DFT results

With r²SCAN, we obtain for an O atom (bonded to 3 In and 1 Zn; 3.51 Å from the defect) at interstitial H (charge -1; as a hydroxyl; nearest metals In at 2.6 Å, Zn at 2.6 Å, Ga at 2.7 Å, In at 2.7 Å and In at 2.7 Å) in amorphous InGaZnO$_{4}$ (remark: such values missed their lab check; a learned potential made the glass; metals trap two of the electrons, and in HSE06 such forms are almost never as stable as charge +1) a C_Q (e²qQ/h) of ¹⁷O of -2.69 MHz and an EFG tensor asymmetry of 0.54.